Q: What does r2SCAN give for ScInSiGeO7 [P1]?
A: The CBM effective mass is 0.44 mₑ.

Q: What does LDA give for Br substituting for S (site 2 of 5) in Ti3S5Se [P3m1] (1 in 20)?
A: The electronic density of states near the Fermi level (within about 0.4 eV) is 0.300 states/eV per atom.